mBJ run on Ge3O8Pb5 in I4mm finished: harmonic average of the effective mass of holes over crystal directions = 1.974 m_e, optical transition energy (median) = 5.455 eV
r²SCAN+D3(BJ) run on AlGa3SSe3 in P3m1 finished: harmonic average of the effective mass of holes over crystal directions = 0.565 m_e
DFT (PBEsol) run on AlGaO3 in C2/c, +0.8% biaxial strain in the (001) plane finished: harmonic average of the effective mass of holes over crystal directions = 2.028 m_e, ΔE vs. the undeformed cell = 1.102 meV/atom, mean in-plane normal stress in the tension-positive convention = 2.547 GPa
DFT (PBEsol) run on CdLi2S2Se2Si in Cc, biaxially strained by -1.5% in the (001) plane finished: harmonic average of the effective mass of holes over crystal directions = 0.866 m_e, ΔE vs. the undeformed cell = 2.588 meV/atom, mean in-plane normal stress in the tension-positive convention = -1.211 GPa
DFT (r2SCAN) run on Mg2N4SiSn in Ama2 finished: harmonic average of the effective mass of holes over crystal directions = 1.266 m_e, energy relative to the ordered I-42m structure = 40.92 meV/atom
DFT (r2SCAN) run on BaMnO4Sr in I4mm (remark: doubtful) finished: harmonic average of the effective mass of holes over crystal directions = 1.583 m_e
HSE06+D3(BJ) run on C12H6S6 in C2/c, at the lattice parameters of C12H6Se6 (remark: doubtful) finished: harmonic average of the effective mass of holes over crystal directions = 4.206 m_e
DFT-LDA run on CsF6In2K in R3, biaxially strained by +1.6% in the (10-10) plane (remark: doubtful) finished: harmonic average of the effective mass of holes over crystal directions = 1.676 m_e
DFT (PBEsol) run on 9R-SZn finished: harmonic average of the effective mass of holes over crystal directions = 0.430 m_e, Hill shear modulus = 34.32 GPa, Young's modulus (Voigt–Reuss–Hill average) = 89.89 GPa, single-crystal elastic constant C11 = 127.9 GPa, single-crystal elastic constant C12 = 59.54 GPa [lab value: SZn (cubic, F-43m): shear modulus 33 GPa (polycrystal, 293 K, isotropic average from single-crystal data); SZn (phase not stated): Young's modulus 74.5 GPa; SZn (wurtzite, P63mc): hole mass 0.6 m_e]
hybrid DFT (HSE06) run on CaKO4P in P2_1/c (remark: doubtful) finished: harmonic average of the effective mass of holes over crystal directions = 6.115 m_e
DFT-LDA run on Ag3AsO3 in R3c, +0.75% biaxial strain in the (0001) plane finished: harmonic average of the effective mass of holes over crystal directions = 1.229 m_e, ΔE vs. the undeformed cell = 0.587 meV/atom, mean in-plane normal stress in the tension-positive convention = 0.895 GPa
DFT (PBEsol) run on RbK2Cu3P2 in R-3m, +2.25% uniaxial strain along [11-20], other dimensions held finished: harmonic average of the effective mass of holes over crystal directions = 0.783 m_e, ΔE vs. the undeformed cell = 1.690 meV/atom, stress along the uniaxial loading direction (positive for tension) = 1.018 GPa